Calculated properties

We ran bond-order (force field) on Cd2SeTe (I-42d) (at 2 GPa) and found that its V/N is 29 Å3/atom.

We ran PET-OMat-S (machine-learned potential) on Co4CuAgAl4 (Pm) and found that its V/N is 13 Å3/atom.

When In2GaP3 (P3m1) (-2.25% biaxial strain in the (0001) plane) is calculated with GFN1-xTB (tight binding), the V/N is 24 Å3/atom.

When BaSnF6 (Cmme) is calculated with HSE06 hybrid DFT, the V/N is 15 Å3/atom.